Simulation summary

## Nb<sub>5</sub>TaN<sub>6</sub> [Pmm2, orthorhombic]
r²SCAN results
remark: doubtful: it includes the strain energy of another functional's geometry
formation energy per atom: -1.34 eV atom⁻¹